Computed values

| compound | space group | system | theory | remark | result |
|---|---|---|---|---|---|
| lithium uranium oxide Li3UO4 | I4/mmm | ε_[100] = +3%, uniaxial | HISS | - | theoretical energy gap 5.2 eV |
| barium strontium copper arsenide BaSrCuAs2 | Cmc21 | [001]–[010] shear strain: +3% | DFT-HSE06 | - | theoretical energy gap 0.0 eV |
| Pd2CuSn4 intermetallic | R-3m | - | BEEF-vdW | doubtful | average DOS within approximately ±0.2 eV of the Fermi level 0.405 states/eV per atom |
| barium gallium oxide BaGa2O4 | I41/a | - | EV93 | - | relative permittivity ε_r (electronic contribution, averaged over directions) 4.136; static refractive index n(0) averaged over directions 2.034; double refraction (n_e − n_o) 0.103 |
| ZnAlAsS | R3m | (10-10) in-plane biaxial strain of +1% | PET-MAD-S 1.6 (machine-learned potential) | - | volume 22 Å3/atom |
| Cs4TlCl5 | I4 | +2.4% uniaxial strain along [100] | r2SCAN+SOC | - | volume 41 Å3/atom |
| titanium tungsten nitride TiW2N3 | Cm | - | rev-vdW-DF2 | - | theoretical energy gap 0.0 eV |
| LaCu2Sn3 intermetallic | P6/mmm | same cell size and shape as LaCu2Ga3 | MACE-MPA-0 (machine-learned potential) | without LO-TO splitting | maximum zone-center phonon frequency (no LO-TO splitting) 326 cm-1 |
| zirconium niobium fluoride ZrNbF6 | Fm-3m | - | DFT-r2SCAN | doubtful | formation enthalpy -3.2 eV/atom |
| potassium thallium indium chloride K2Tl3InCl6 | C2 | same cell size and shape as K2Tl3InBr6 | DFT-r2SCAN | - | minimum optical phonon frequency ω_min at the Γ point (imaginary modes negative) -47.06 cm-1; relative permittivity ε_r (electronic contribution, averaged over directions) 3.154; static refractive index n(0) averaged over directions 1.776 |
| NaH2N | P-421m | (001) in-plane biaxial strain of -0.5% | HSE06+D3 | - | minimum optical phonon frequency ω_min at the Γ point (imaginary modes negative) 138.2 cm-1 |
| molybdenum phosphide MoP4 | C2/c | - | DFT-PBEsol | - | average DOS within approximately ±0.2 eV of the Fermi level 0.088 states/eV per atom |
| Ta5V intermetallic | P4/mmm | +3% axial strain along [110] at fixed cross-section | r2SCAN+D3(BJ)-ATM | - | average DOS within approximately ±0.2 eV of the Fermi level 1.426 states/eV per atom; strain energy per atom 12.34 meV/atom; uniaxial normal stress (compression negative) 7.503 GPa |
| CuInSiS4 | I-4 | -0.5% biaxial strain in the (001) plane | vdW-DF-cx | - | strain energy per atom 0.130 meV/atom; mean in-plane normal stress in the tension-positive convention -0.196 GPa |
| NaTaOCl4 | C2 | - | MS-PBEl | doubtful | harmonic mean of the directional hole effective masses 2.073 m0 |
| BaGa2B2O7 | R32 | - | DFT-r2SCAN | - | cell length a 5.033 Å; c-axis lattice parameter 25.67 Å; ρ 3.629 g/cc; mean nearest-neighbour distance 1.577 Å; average distance from Ga to its 4 nearest neighbors 1.827 Å |